compound & space group & functional & N(E_F) including spin-orbit coupling [per eV per atom] \\
\hline
Y2Au4GaAl3 & P-4m2 & r²SCAN & 0.39 \\
PdPtZn3Sn2 & P63/mmc & r²SCAN & 0.25 \\
Sr2MnPt4Ge3 & P-4m2 & r²SCAN & 0.41 \\
Pt8Ga2As & P4/mmm & r²SCAN & 0.44 \\